Computed values

compound & symmetry & functional & hyperbolic spectral bandwidth Δ(ħω) [eV] & mean ε2 over 800–2500 nm (interband only, no Drude term) \\
\hline
rhombohedral Ba$_2$Pt$_6$BSb & R$\bar{3}$m & r2SCAN meta-GGA & 0.00 & 36 \\